Computed values

Crystal  Space group  Case  Method  Result
Sr2LuBiO6  No. 12  biaxially strained by +1.6% in the (010) plane, cell otherwise fixed  r2SCAN meta-GGA  strain energy per atom 6.750 meV per atom; mean in-plane stress (negative in compression) 4.949 GPa
rhombohedral BiAlO3  No. 161  +1% biaxial strain parallel to (11-20)  DFT (PBEsol)  strain energy per atom 1.567 meV per atom; mean in-plane stress (negative in compression) 2.612 GPa
Fe3PtNi4  C2/m  -3% biaxial strain in the (010) plane  EAM (force field)  strain energy per atom 11.13 meV per atom; mean in-plane stress (negative in compression) -5.773 GPa
WRu8  No. 139  strained +3% in shear between [001] and [110]  PET-OMAD-S (machine-learned potential)  strain energy per atom 8.249 meV per atom; σ_shear 6.460 GPa